Calculated properties

SiH3N(CH3)2* → N(CH3)2* + SiH3* on Si-terminated Mo5Si3(110) | harmonic transition-state theory on r2SCAN+rVV10//rev-vdW-DF2 (remark: the same calculation in rev-vdW-DF2 missed its lab check on barriers; further bonds break past the saddle) | log10 of the forward rate constant in s⁻¹ at 200 °C 5.3 | log10 of the forward rate constant in s⁻¹ at 300 °C 6.4 | log10 of the forward rate constant in s⁻¹ at 400 °C 7.2 | log10 of the site-normalized backward rate constant in s⁻¹ at unit coverages, 300 °C 0.1 | log10 of the reaction probability per incident gas molecule at 300 °C 0.0